- SnS₂O₈ [C2/m]: evGW0@r2SCAN computed lowest direct bandgap 6.508 eV
- molybdenum phosphide [P6₃/mmc], +2% biaxial strain in the (0001) plane, other dimensions held: LDA average DOS within approximately ±0.2 eV of the Fermi level 0.426 states/eV per atom, ⟨vF⟩ 5.887 10⁵ m/s, E(ε) − E(0) 16.12 meV atom⁻¹, mean in-plane stress (negative in compression) 9.055 GPa